At the r2SCAN+U+rVV10 level, Fe$_{4}$Br$_{7}$F$_{3}$ (space group P1) shows a largest atom-resolved magnetic moment of 3.86 μ_B, a saturation magnetisation μ_0M_s of 0.00 T and an energy of the lowest non-ferromagnetic order relative to the ferromagnetic state of -33 meV per magnetic atom. According to DFT (r2SCAN), CeLu2WO6 (space group R3) has a largest atom-resolved magnetic moment of 1.30 μ_B, a saturation magnetisation μ_0M_s of 0.00 T and an energy of the lowest non-ferromagnetic order relative to the ferromagnetic state of -6 meV per magnetic atom. According to DFT (r2SCAN), Ba2CrO6Ru (space group R-3m) has a largest atom-resolved magnetic moment of 2.13 μ_B. At the r2SCAN+rVV10 level, FeTaSe$_{3}$ (space group P2$_{1}$/m) shows a largest atom-resolved magnetic moment of 2.69 μ_B, a saturation magnetisation μ_0M_s of 0.00 T, an absolute value of the spin polarization at E$_{F}$ of 0.0 % and an energy of the lowest non-ferromagnetic order relative to the ferromagnetic state of -147 meV per magnetic atom. At the r2SCAN+rVV10 level, AgGaCl$_{5}$ (space group C2/m) shows a largest atom-resolved magnetic moment of 0.38 μ_B, a saturation magnetisation μ_0M_s of 0.00 T and an energy of the lowest non-ferromagnetic order relative to the ferromagnetic state of -4 meV per magnetic atom. According to r2SCAN+U+rVV10, Tl$_{2}$Mn$_{3}$Br$_{8}$ (space group R-3m) has a largest atom-resolved magnetic moment of 4.56 μ_B, a saturation magnetisation μ_0M_s of 0.00 T and an energy of the lowest non-ferromagnetic order relative to the ferromagnetic state of -1 meV per magnetic atom. At the DFT (PBE) level, NiMnSb$_{2}$O$_{6}$ (space group R3) shows a largest atom-resolved magnetic moment of 2.29 μ_B, a saturation magnetisation μ_0M_s of 0.10 T and an energy of the lowest non-ferromagnetic order relative to the ferromagnetic state of -26 meV per magnetic atom. According to DFT (r2SCAN), NaMoF$_{4}$ (space group P-1) has a largest atom-resolved magnetic moment of 1.17 μ_B, a saturation magnetisation μ_0M_s of 0.00 T and an energy of the lowest non-ferromagnetic order relative to the ferromagnetic state of -154 meV per magnetic atom.